| crystal | case | method | remark | result |
|---|---|---|---|---|
| overall reaction RhH(PF$_{3}$)$_{4}$ (g) + 2 O$_{2}$ (g) → Rh (s) + 4 POF$_{3}$ (g) + 1/2 H$_{2}$ (g) | - | rev-vdW-DF2 | this method missed its lab check, putting depositions too far uphill | electronic reaction energy -9.19 eV; reaction free energy with each gas at 1 bar (200 °C) -9.95 eV; reaction free energy with each gas at 1 bar (300 °C) -10.10 eV; reaction free energy with each gas at 1 bar (400 °C) -10.24 eV |
| clean Si(100)-p(2×2) with buckled dimers | surface Si atom (bonded to 3 Si, and to O of the adsorbate; 0.4 Å below the adsorbate-free surface's top heavy atom) beside intact adsorbed Mo(CO)6, coverage 0.85 per nm² | PBEsol ΔSCF on r2SCAN+rVV10 geometries | its lab check passed, but had no case like this; at best metastable, as a reacted form is lower | core-level Si 2p3/2 binding energy (from the vacuum level of the adsorbate-free surface, calibrated to one measured line) 105.31 eV; core-level Si 2p3/2 binding-energy shift (relative to the substrate's own line) 0.97 eV |
| 2H-MoSe$_{2}$ (P63/mmc) substitutionally doped with tantalum to 3.2×10²⁰ cm⁻³ (2% of the molybdenum sites) | bulk layered crystal, periodic array of neutral dopants, at the undoped r2SCAN+rVV10 lattice, no spin-orbit coupling | TASK on r2SCAN+rVV10 geometries | the same calculation in HSE06 missed its lab check | calculated change in the band gap on doping (between the host-like band edges) -0.028 eV |
| clean Si0.75Ge0.25(001)-2×1, strained to the lattice of Si (−1.0%) | reaction SiH3CH3(g) → SiH2CH3* + H* (dissociative adsorption; SiH2CH3 goes to the Ge atom and H to the Si atom) at the two atoms of one dimer (bare Si and bare Ge), 2.36 nm² cell | r2SCAN+rVV10 | one random arrangement of the alloy | zero-point correction to the activation barrier (from the adsorbed state) -0.02 eV; zero-point correction to the transition-state energy (relative to the separated reactants) 0.00 eV; zero-point correction to the adsorption energy before reaction 0.02 eV; zero-point correction to the reaction energy (from the separated reactants to the product) 0.04 eV |
| CoH(PF$_{3}$)(ads) → CoH(ads) + PF$_{3}$(ads) on CoSi$_{2}$(111) with Si termination | - | rev-vdW-DF2 | this method missed its lab check; the barrier may be too low, as DFT didn't follow the whole path | activation barrier from the adsorbed reactant 1.51 eV |
| Si$_{0.5}$Ge$_{0.5}$(001)/SiO$_{2}$ heterostructure with the Si$_{0.5}$Ge$_{0.5}$ epitaxially strained to Si | O atom (bonded to 2 Si at 1.63 to 1.66 Å with an angle of 130°; 3.4 Å from the defect's centre; 0.8 Å into the amorphous SiO2 from the interface) at a Si dangling bond (backed by two Si and one Ge) (charge 0; spin moment 1 μB; 0.8 Å into the Si0.5Ge0.5 from the interface) in a stack | r2SCAN ΔSCF on HSE06 geometries | atoms' shifts narrowly missed their lab check; one small model of the interface; the alloy is an ordered stand-in; the mean of any spin-split line | core-level O 1s binding-energy shift (relative to the mean line inside the amorphous SiO2 without the defect) -1.16 eV |
| amorphous InGaZnO4 (cooled at 270 K/ps) | O atom (bonded to 4 Zn; 3.09 Å from the defect) at an O vacancy holding one H (charge +1; as H on metal; the missing O was bonded to 1 In and 2 Zn; nearest metals Zn at 1.8 Å, In at 2.2 Å, Zn at 2.3 Å, In at 2.8 Å and Ga at 3.1 Å) | LAK on r2SCAN geometries | such values missed their lab check; a learned potential made the glass; includes a lasting rearrangement of the glass | quadrupole coupling C_Q of ¹⁷O 3.77 MHz |
| SiH$_{2}$I$_{2}$ adsorbed on OH-terminated amorphous SiO$_{2}$ (4.1 OH nm⁻²) | coverage 0.69 per nm², intact | r2SCAN+rVV10 | this method missed its lab check; one small patch, and a learned potential made the glass; the surface is metastable, as it has a lower form | adsorption energy (negative if bound) -0.70 eV |